Computed values

Q: What does DFT-PBEsol give for YSc₂Te₄ (C2/m)?
A: The formation energy is -1.30 eV/atom.

Q: What does EAM (force field) give for CoNi5Cu10 (Cmmm)?
A: The transverse speed of sound in a polycrystal is 2.732 km/s and the elastic Debye temperature is 401.7 K.

Q: What does DFT-PBEsol give for a neutral vacant P site (Va_P) in La₂Ni₂SbP (P6̄m2) (24-site supercell, all Δμ = 0 relative to the elemental phases)?
A: The formation energy is 4.03 eV.

Q: What does DFT-PBEsol give for the (110) face of Ir₃Ni (P4/mmm) (d_slab = 7.6 Å)?
A: The surface energy is 3.25 J/m2.

Q: What does DFT-PBEsol give for Y₃Al₃In₂N₈ (P2/m)?
A: The volume is 12.1 Å³/atom.

Q: What does DFT-PBEsol give for the (110) face of SrCa₂Au (P4mm) (d_slab = 8.0 Å)?
A: The surface energy is 0.54 J/m2.

Task: estimate the DFT-PBEsol result for the (010) face of V₃Mo (Cmcm) (d_slab = 4.2 Å).
Answer: work function 4.62 eV

Task: estimate the hybrid DFT (HSE06) result for the (101) face of Tl₂SeBr₆ (I4/m) (d_slab = 11.8 Å).
Answer: calculated band gap 2.83 eV

Task: estimate the hybrid DFT (HSE06) result for a neutral vacant Bi site (Va_Bi) in BiTeS₂O (P4/nmm) (40-atom supercell).
Answer: density of states within about 0.4 eV of the Fermi level 0.217 states/eV per atom

Task: estimate the BEEF-vdW result for a sheet of CuBi (Pmma) (2 layers) (remark: doubtful).
Answer: density of states within about 0.2 eV of the Fermi level 0.267 states/eV per atom

Task: estimate the MACE-MPA-0 (machine-learned potential) result for Sr₃PtGa₃Ge₂ (P6̄2m).
Answer: shear modulus (Hill average) 21.93 GPa, Young's modulus (Hill average) 57.17 GPa, elastic constant C11 61.97 GPa, elastic constant C12 38.97 GPa, elastic constant C13 34.77 GPa and elastic constant C33 103.2 GPa

Task: estimate the hybrid DFT (HSE06) result for TiAl₂ (C2/m).
Answer: density of states within about 0.4 eV of the Fermi level 0.332 states/eV per atom

Task: estimate the WC result for the (112̄0) face of HgMgTe₂ (R3m) (d_slab = 9.2 Å).
Answer: electron affinity 3.89 eV

Q: What does hybrid DFT (HSE06) give for BaLa2Zn3 (P4/mmm)?
A: The density of states within about 0.4 eV of the Fermi level is 0.717 states/eV per atom.

Q: What does DFT-PBEsol give for Zr₂CrTiMn₂ (Cmcm) (remark: doubtful: the cell and its end members may not have kept one structure)?
A: The energy of mixing from Zr2CrMn3 and Zr2CrTi3 in the P63/mmc structure is -39.05 meV/atom.

Q: What does DFT (LDA) give for a B atom occupying a C lattice site (B_C) in Sc₅C (R3̄m) (1/4 substitution) (remark: doubtful: it includes the strain energy of another functional's geometry)?
A: The substitution energy is 1.70 eV.

Task: estimate the PBEsol+SOC result for TaNb3Mn2Ru6 (I4mm).
Answer: calculated band gap 0.00 eV

Q: What does DFT (r2SCAN) give for Fe₂CoB₂ (P4/mbm) (remark: doubtful)?
A: The elastic constant C44 is 205.3 GPa, the Poisson's ratio (Hill average) is 0.231, the longitudinal speed of sound in a polycrystal is 7.823 km/s, the transverse speed of sound in a polycrystal is 4.626 km/s and the elastic Debye temperature is 742.7 K.

Task: estimate the DFT-PBEsol result for the (100) face of MnCo₃ (I4/mmm) (d_slab = 3.5 Å).
Answer: density of states within about 0.2 eV of the Fermi level 1.215 states/eV per atom, spin polarisation near the Fermi level -63.51 % and largest spin moment on one atom 3.773 μB

Task: estimate the SevenNet-l3i5 (machine-learned potential) result for neutral antisite Ca on the Mn sublattice (Ca_Mn) in Ca₂MnWN₄ (Pmn2₁) (32-site supercell, all Δμ = 0 relative to the elemental phases).
Answer: formation energy -2.08 eV

Q: What does r2SCAN+D3(BJ) give for the (001) face of Ca₃VN₃ (Cmcm) (d_slab = 5.0 Å)?
A: The surface energy is 1.07 J/m2.

Q: What does hybrid DFT (HSE06) give for the (100) face of Au₅Ag₄ (I4/mmm) (d_slab = 17.3 Å)?
A: The work function is 4.62 eV.

Task: estimate the SevenNet-l3i5 (machine-learned potential) result for La2InGaO6 (C2/m).
Answer: elastic Debye temperature 391.0 K

Task: estimate the hybrid DFT (HSE06) result for MgCd₂SeTe₂ (Cm).
Answer: calculated widest gap near the Fermi level 1.849 eV and calculated gap between filled and empty levels 1.849 eV